DFT results

Calculations on a molybdenum-for-iron substitution in orthorhombic FeB₄ (1 of 8 replaced) with DFT-PBE yield a substitution energy of 0.74 eV.